Simulation summary

| crystal | space group | system | method | result |
|---|---|---|---|---|
| KSc32As28Te8 | P-6m2 | - | r2SCAN+rVV10 | D_calc 4.75 g/cm³; formation energy with respect to competing phases 43 meV/atom; cohesive energy (E_coh) 5.01 eV atom⁻¹; density of states at the Fermi level 0.15 per eV per atom |
| AlAsS4 | P-42c | (001) face | r²SCAN | valence band maximum below the vacuum level 6.71 eV |
| TiRh3Ga2 | P4/nmm | - | r2SCAN-L | D_calc 9.71 g/cm³; density of states at the Fermi level 0.38 per eV per atom |
| PtSiS | Pbca | - | r2SCAN+rVV10 | average volume per atom 16.5 Å³/atom |
| Hf12O23 | P1 | - | r²SCAN | incompressibility 212 GPa |
| Fe3SnGe (iron tin germanide) | R-3m | (10-11) face | r²SCAN | work function Φ 4.62 eV |
| Al3TaN4 (aluminum tantalum nitride) | P63/mmc | - | r2SCAN, quasi-harmonic to first order | thermal expansion coefficient along the c axis at 300 K calculated with r2SCAN 7.0 ppm/°C |
| FeCo2B (iron cobalt boride) | Pnma | - | r²SCAN | average volume per atom 9.5 Å³/atom |
| BaCaSi (barium calcium silicide) | P-62m | - | r2SCAN+rVV10 | net magnetic moment μ 0.00 Bohr magnetons per atom |
| Ga2S3 (gallium sulfide) | P-4m2 | - | HSEsol | net magnetic moment μ 0.00 Bohr magnetons per atom |
| Li2Mg2Nb5Ir5Zn4Ga2 | Imm2 | (100) surface | r²SCAN | surface energy γ 2.05 J/m2 |
| NbTeSe | P-3m1 | (0001) surface | r2SCAN+rVV10 | work function Φ 5.11 eV |
| LiTi2O2N | P63/mmc | (0001) face | r²SCAN | surface energy γ 1.04 J/m2 |
| LiGaTe2 (lithium gallium telluride) | Pna21 | - | r2SCAN+rVV10 | G-modulus 14 GPa; modulus of elasticity in tension 37 GPa |
| Nb8Co7Ge8 (niobium cobalt germanide) | F-43m | - | r²SCAN | formation energy per atom -0.43 eV atom⁻¹ |
| W5OsSi2 (tungsten osmium silicide) | P4mm | (001) face, slab: large | r²SCAN | r²SCAN adsorption energy of H2O -0.80 eV |
| CdInP2 (cadmium indium phosphide) | P-4m2 | - | r2SCAN+rVV10 | formation energy per atom -0.04 eV atom⁻¹ |
| UCoGeH2 | P63/mmc | (10-12) surface | GGA-PBEsol | surface energy γ 1.58 J/m2 |
| LiSn4Se8 (lithium tin selenide) | C2/m | - | r²SCAN | average volume per atom 26.4 Å³/atom |
| Na2Lu4Si8PN17 | Cm | - | DD-r2SCANH with spin-orbit coupling | energy by which the lowest direct gap exceeds the band gap with the DD-r2SCANH functional 0.78 eV |
| vacancy-ordered double perovskite K2TiCl6 | - | (111) face | HSE06, with the vacuum from r2SCAN+rVV10 | HSE06 depth of the valence band maximum below the vacuum level 7.58 eV; E_vac − E_CBM (HSE06, most stable face) 4.19 eV |
| TlTi11Ge11TaO48 | Amm2 | - | HSE | theoretical band gap E_g 2.96 eV |
| AuHf30C15PBr29 | Cm | (001) face | the study of adsorption in HSE06 (starting from r2SCAN's structures) | HSE06 adsorption energy of H -0.54 eV |
| K11Zr26N39 (potassium zirconium nitride) | P-1 | - | r²SCAN | average volume per atom 14.7 Å³/atom |